Within rev-vdW-DF2, the band of the O-H stretch of hydrogen-bonded OH bonded to Si (one mode per cell) at the reacting site after the step O-HfCl3* + MeNH2 → O-HfCl2(NHMe)* + HCl (earlier: HfCl4 binds at O-H and loses Cl as HCl) on α-cristobalite SiO2(101) with 4.9 single silanols per nm² (1.6 nm² cell) (remark: such values missed their lab check in r2SCAN+rVV10; the product may have lower forms) is found to have a harmonic frequency ω of 2953 cm^-1.